{"compound": "SnPbBa2O6", "space_group": "C2/m", "method": "PBE", "electron effective mass m* [mₑ]": 0.67}